Computed values

At the TPSSh level, Ga2Al2As2PSb in No. 3 shows a calculated bandgap of 1.04 eV.
According to DFT-HSE06, Al3GaInN5 in No. 44 (on the lattice of Sc3GaInN5) has a calculated bandgap of 2.06 eV.
At the HISS level, CuSn4 in Ccce shows a calculated bandgap of 0.00 eV.
At the DFT-HSE06 level, Mg6SnO8 in No. 225 shows a calculated bandgap of 5.57 eV.
At the DFT-PBEsol level, FePtCoNi5 in No. 123 shows a calculated bandgap of 0.00 eV.
According to MVS, LaHgSi in No. 194 has a calculated bandgap of 0.00 eV.
According to DFT (LDA), Bi3SbS4Br4 in No. 1 (+2.4% biaxial strain in the (100) plane) has a calculated bandgap of 1.14 eV.
According to DFT-HSE06, Ti5ZnAl4 in P4/mmm has a calculated bandgap of 0.00 eV.